Compound  Space group  Theory  Remark  Formation energy [eV atom⁻¹]
B₃NPAs  Cm  SG4  doubtful: it includes the strain energy of another functional's geometry  -0.1